When missing O atom with N added, near the boundary of amorphous Al₂O₃ on amorphous InGaZn₄O₇ (within non-crystalline Al₂O₃, 0.1 Å from interface no. 1) is calculated with HISS (remark: one site in one model; shallow levels aren't counted; includes a wider rearrangement of the stack), the stable charge with the Fermi level at the VBM of amorphous InGaZn4O7 is 3 e and the stable charge with the Fermi level at the CBM of amorphous InGaZn4O7 is -1 e.